A (100)-oriented surface of lead tin selenide (PbSnSe2) in P4/nmm (6.5 Å thin film) was studied in PBE0@PBE, where its calculated smallest direct gap equals 2.041 eV.
An atomically thin sheet of alpha-PtO2 in P-3m1 (3-layer stack) was studied in vdW-DF-C09, where its hole mass (harmonic mean over directions) equals 1.788 m_e.